- cubic (B1) AlN with 2.08% cation-site Ca and 2.08% anion-site O substitution, stress-free, Al$_{47}$CaN$_{47}$O SQS supercell, one configuration: HSE06 on r²SCAN+rVV10 geometries (remark: the same calculation in r2SCAN+rVV10 missed its lab check) relative energy with respect to the wurtzite phase 302.9 meV per formula unit